Simulation summary

1. CdCaF4 [P4/mmm, no. 123]: r²SCAN, of the electrons alone, at long wavelengths refr. index 1.549, birefringence 0.004
2. Li2CuC3N3 [P3m1, no. 156]: r²SCAN, of the electrons alone refr. index 1.867, birefringence 0.042
3. Na3LaBr6 [R3]: r²SCAN, of the electrons alone, at long wavelengths refr. index 1.713, birefringence 0.001
4. Al5AgS8 [F-43m, no. 216]: r²SCAN, of the electrons alone, at long wavelengths refr. index 2.440, birefringence 0.000
5. SrHgF4 [I41/amd]: r²SCAN, of the electrons alone refr. index 1.638, birefringence 0.014
6. GaBr3 [I222]: r²SCAN, of the electrons alone refr. index 1.802, birefringence 0.055
7. SrTh2O6 [P63/mmc, no. 194]: r²SCAN, of the electrons alone, at long wavelengths refr. index 2.009, birefringence 0.043
8. K3RbO2 [P-4m2, no. 115]: r²SCAN, of the electrons alone, at long wavelengths refr. index 1.737, birefringence 0.001